formula  system  theory  strain energy [meV/atom]  average in-plane stress (σxx + σyy)/2 (tensile > 0) [GPa]
A-lanthanum oxide  +1.5% biaxial strain in the (0001) plane  PET-OMat-S+D3(BJ) (machine-learned potential)  4.789  3.088